rock-salt HgTe (space group Fm-3m) | r2SCAN+rVV10 | magnetic moment: 0.00 μB/atom